Simulation summary

GaAgSeS (No. 7) | LAK (remark: doubtful: it includes the strain energy of another functional's geometry) | mixing energy relative to AgGaS$_2$ and AgGaSe$_2$ in the Pna21 structure: 4.932 meV/atom